Simulation summary

According to r²SCAN, HfZr2TaSe8 [P2/m, No. 10] has a density of states within about 0.4 eV of the Fermi level of 0.290 states/eV per atom.
According to r²SCAN+rVV10, Ti_V in TaNb2VN4 [P-6m2, No. 187] (site fraction 1/4) has a density of states within about 0.4 eV of the Fermi level of 0.260 states/eV per atom.
At the HSE12s level, FeNi3P2 [C2/c, No. 15] shows a density of states within about 0.4 eV of the Fermi level of 0.240 states/eV per atom.
At the GGA-PBEsol level, NaTmS2 [R-3m] shows a density of states within about 0.4 eV of the Fermi level of 1.731 states/eV per atom, a spin polarisation near the Fermi level of -88.86 % and a largest spin moment on one atom of 1.669 μB.
According to r²SCAN+rVV10, Pd_Si in alpha-Ti3C2Si (site fraction 1/8) has a density of states within about 0.4 eV of the Fermi level of 0.330 states/eV per atom.
At the HSE level, Hf3Ti2Sb3 [P6_3/mcm, No. 193] shows a density of states within about 0.4 eV of the Fermi level of 0.625 states/eV per atom.
According to GGA-PBEsol, Al_Si (site 1 of 4) in Ge5Si4C [Imm2, No. 44] (site fraction 1/20) has a density of states within about 0.4 eV of the Fermi level of 0.109 states/eV per atom.
According to r²SCAN, Ge_Sn⁰ in ordered Sn0.125Ge0.875 [Imm2, No. 44] (32-atom simulation cell) has a density of states within about 0.4 eV of the Fermi level of 0.049 states/eV per atom.
At the r²SCAN+SOC level, vanadium on the Ta site (site 2 of 4) in Ta4WC2N3 [P3m1, No. 156] (site fraction 1/16) shows a density of states within about 0.4 eV of the Fermi level of 0.287 states/eV per atom.
According to GGA-PBEsol, Sb_Bi (site 2 of 2) in barium bismuthate [P-1, No. 2] (site fraction 1/6) has a density of states within about 0.4 eV of the Fermi level of 0.041 states/eV per atom.
According to HSE12s, YZnIn2 [P4/mmm, No. 123] has a density of states within about 0.4 eV of the Fermi level of 0.306 states/eV per atom.
At the GGA-PBEsol level, Ti3CuAl2 [P2/m, No. 10] shows a density of states within about 0.4 eV of the Fermi level of 0.966 states/eV per atom, a shear modulus (Hill average) of 56.35 GPa, a Young's modulus (Hill average) of 147.1 GPa, a Poisson's ratio (Hill average) of 0.306, a longitudinal speed of sound in a polycrystal of 6.474 km/s and a transverse speed of sound in a polycrystal of 3.426 km/s.